DFT results

ScAl (Pm-3m, #221), Au impurity, element-rich limits at μi = μi(pure element) or where a vacancy formation energy reaches zero, other compounds neglected / r2SCAN meta-GGA (remark: this method missed its lab check; this route is in doubt) / equilibrium Ea for Sc-vacancy-assisted diffusion from the ground-state site, Sc-rich 4.20 eV / Sc-rich equilibrium activation enthalpy of diffusion via V_Al, with its most stable site as the zero of energy 3.02 eV / Al-rich equilibrium activation enthalpy of diffusion via V_Sc, with its most stable site as the zero of energy 1.38 eV / equilibrium Ea for Al-vacancy-assisted diffusion from the ground-state site, Al-rich 4.14 eV